{"formula": "Co2TaTe2", "sg": "Pnma, no. 62", "xc": "r2SCAN+rVV10", "exfoliation energy E_exf (dispersion term omitted) [meV/Å²]": 4}
{"formula": "BiRuO5", "sg": "P1, no. 1", "xc": "r2SCAN+rVV10", "exfoliation energy E_exf (dispersion term omitted) [meV/Å²]": 4}